1. PtRh$_{7}$ (Fm$\bar{3}$m): GGA-PBEsol N(E) within ~0.2 eV of E$_{F}$ 1.403 states/eV per atom, polycrystalline shear modulus in the Voigt-Reuss-Hill approximation 167.2 GPa, Hill-averaged Young's modulus 422.1 GPa, C$_{11}$ 462.8 GPa, C$_{12}$ 212.1 GPa, C$_{44}$ 202.8 GPa